DFT results

Q: What does r2SCAN give for TaY4N5(001) surface (I4/m)?
A: The surface energy is 1.06 J/m2.

Q: What does HSE06 give for Hg2As3P (C2)?
A: The theoretical band gap is 0.65 eV.

In the lab, CaTa2O6 (phase not stated) shows a band gap of 4.0 eV.
Task: estimate the HSE06 result for calcium metatantalate (P-31m).
Answer: theoretical least direct gap 5.86 eV and theoretical band gap with spin-orbit coupling 5.83 eV

Q: What does Boltzmann equation in r²SCAN give for InZnSbTe (Pca2_1) (temperature: 300)?
A: The mean lattice thermal conductivity at 300 K by the Boltzmann equation in r2SCAN is 6.64 W/(m K), the lattice thermal conductivity in its worst direction at 300 K by the Boltzmann equation in r2SCAN is 6.41 W/(m K), the ratio of the best direction's lattice thermal conductivity to the worst's at 300 K by the Boltzmann equation in r2SCAN is 1.10, the mean width of the phonons, as a share of their frequency, at 300 K by the Boltzmann equation in r2SCAN is 1.10 % and the share of the lattice thermal conductivity that is tunnelling between modes at 300 K by the Boltzmann equation in r2SCAN is 1.75 %.

Task: estimate the r2SCAN result for Ga3Er(110) surface (Pm-3m).
Answer: surface energy 1.00 J/m2

Task: estimate the AMSET without the carriers' screening of phonons (r²SCAN's bands fitted to HSE06's, with spin-orbit coupling) result for CsNi2CoO6 (P-31m) (temperature: 600, bands: hse06, carriers: electrons, doping: 19).
Answer: mobility of electrons at 600 K by AMSET 1 cm²/(V s), mobility of electrons at 600 K by AMSET along the second-best axis 1 cm²/(V s), share of polar phonons in the pure crystal's scattering of electrons at 600 K 97 %, rate at which polar phonons scatter electrons in the pure crystal at 600 K 642.7 per ps, mobility with 10¹⁹ electrons per cm³ at 600 K by AMSET 1 cm²/(V s) and conductivity with 10¹⁹ electrons per cm³ at 600 K by AMSET 1 S/cm

Task: estimate the r2SCAN result for TiFeSr2O6 (Fm-3m).
Answer: density 5.37 g/cm³, energy above competing phases 37 meV/atom, cohesive energy 5.82 eV/atom and states at Fermi level 0.13 per eV per atom

Q: What does LDA give for ErHg2Cd (Fm-3m)?
A: The volume is 20.8 Å³/atom.

Task: estimate the isotropic Eliashberg theory in r²SCAN result for Mo2Ti (P-3m1) (spin-orbit: if heavy).
Answer: superconducting temperature by isotropic Eliashberg theory 1.8 K

Q: What does r²SCAN+rVV10 give for Bi2O2ICl2 (P-1)?
A: The shear modulus is 15 GPa and the Young's modulus is 39 GPa.

Q: What does r²SCAN+rVV10 give for Ga3CuAs2Te2 (P-4m2)?
A: The density is 5.71 g/cm³, the energy above competing phases is 16 meV/atom and the cohesive energy is 3.41 eV/atom.

Q: What does r2SCAN give for CaSrNaGeN3 (C2/c)?
A: The bulk modulus is 86 GPa.